Calculated properties

## LiThCu4 (P63mc), (10-10) surface
DFT-r2SCAN results
remark: on (10−10), C next to Th, H to Cu and Th
r2SCAN E_act for CH4_ads dissociation: 0.79 eV
ΔE‡_diss from CH4(g) (r²SCAN): 0.56 eV
r2SCAN TS energy for CH4 dissociation relative to the gas-phase molecule and clean surface: 0.56 eV

## Ba2HfZrN4(102) surface (P4/nmm)
DFT-r2SCAN results
remark: on (102), C next to Hf, H to Hf and N
r2SCAN E_act for CH4_ads dissociation: 0.67 eV
ΔE‡_diss from CH4(g) (r²SCAN): 0.48 eV
r2SCAN TS energy for CH4 dissociation relative to the gas-phase molecule and clean surface: 0.48 eV

## TiNi6Pt4ZnAl8(0001) surface (P-6m2)
DFT-r2SCAN results
remark: on the Ni side of (0001), next to Ni
r2SCAN E_act for CH4_ads dissociation: 1.04 eV
ΔE‡_diss from CH4(g) (r²SCAN): 0.88 eV
r2SCAN TS energy for CH4 dissociation relative to the gas-phase molecule and clean surface: 0.88 eV

## ScRhZrRuTe2 (P21/m), (10-1) surface
DFT-r2SCAN results
remark: on the Te side of (10−1), C next to Rh and Sc, H to Rh
r2SCAN E_act for CH4_ads dissociation: 0.77 eV
ΔE‡_diss from CH4(g) (r²SCAN): 0.47 eV
r2SCAN TS energy for CH4 dissociation relative to the gas-phase molecule and clean surface: 0.47 eV

## RbNa2As (Pmmn), (011) surface
DFT-r2SCAN results
remark: on (011), C next to Na and Rb, H to As, Na and Rb
r2SCAN E_act for CH4_ads dissociation: 1.39 eV
ΔE‡_diss from CH4(g) (r²SCAN): 1.3 eV
r2SCAN TS energy for CH4 dissociation relative to the gas-phase molecule and clean surface: 1.30 eV

## rutile titanium(IV) oxide(100) surface
DFT-r2SCAN results
remark: on (100), C next to Ti, H to O
r2SCAN E_act for CH4_ads dissociation: 1.80 eV
ΔE‡_diss from CH4(g) (r²SCAN): 1.73 eV

## Y3Pt(010) surface (Pnma)
DFT-r2SCAN results
remark: on (010), next to Y
r2SCAN E_act for CH4_ads dissociation: 0.66 eV
ΔE‡_diss from CH4(g) (r²SCAN): 0.51 eV
final-state energy for CH4 dissociation onto adjacent sites (r2SCAN): -1.31 eV
r2SCAN TS energy for CH4 dissociation relative to the gas-phase molecule and clean surface: 0.51 eV

## Cr3Nb9S16(010) surface (P21)
DFT-r2SCAN results
remark: on the CrNb side of (010), next to Nb
r2SCAN E_act for CH4_ads dissociation: 0.27 eV
r2SCAN TS energy for CH4 dissociation relative to the gas-phase molecule and clean surface: -0.22 eV

## SnIr2Te2S(001) surface (P21/c)
DFT-r2SCAN results
remark: on (001), next to Ir
r2SCAN E_act for CH4_ads dissociation: 0.40 eV
ΔE‡_diss from CH4(g) (r²SCAN): 0.27 eV
r2SCAN TS energy for CH4 dissociation relative to the gas-phase molecule and clean surface: 0.27 eV

## TaNbSi(210) surface (Pnma)
DFT-r2SCAN results
remark: on (210), next to Ta
r2SCAN E_act for CH4_ads dissociation: 0.38 eV
ΔE‡_diss from CH4(g) (r²SCAN): 0.20 eV
r2SCAN TS energy for CH4 dissociation relative to the gas-phase molecule and clean surface: 0.20 eV

## AlB2-type yttrium diboride(10-11) surface
DFT-r2SCAN results
remark: on (10−11), C next to Y, H to B and Y
r2SCAN E_act for CH4_ads dissociation: 0.62 eV
ΔE‡_diss from CH4(g) (r²SCAN): 0.46 eV
final-state energy for CH4 dissociation onto adjacent sites (r2SCAN): -0.62 eV
r2SCAN TS energy for CH4 dissociation relative to the gas-phase molecule and clean surface: 0.46 eV

## Sc5CoGa2(100) surface (Pbam)
DFT-r2SCAN results
remark: on (100), C next to Sc, H to Co and Sc
r2SCAN E_act for CH4_ads dissociation: 0.80 eV
ΔE‡_diss from CH4(g) (r²SCAN): 0.61 eV
final-state energy for CH4 dissociation onto adjacent sites (r2SCAN): -0.98 eV
r2SCAN TS energy for CH4 dissociation relative to the gas-phase molecule and clean surface: 0.61 eV